Calculated properties

| formula | case | method | remark | mean bond distance of the stretching bonds [Å] |
|---|---|---|---|---|
| hydroxylated (101) face of α-cristobalite SiO2 with 4.9 OH nm⁻² present as single silanols | band of the antisymmetric C-H stretch of CH2 bonded to two C (mixed with the antisymmetric C-H stretch of CH3 bonded to C; antisymmetric C-H stretch of CH2 bonded to C and Si; one mode per cell) at the reacting site after the step O-H* + Si(nPr)(OMe)3 → O-Si(nPr)(OMe)2* + MeOH, cell area 1.6 nm² | rev-vdW-DF2 | the product may have lower forms | 1.104 |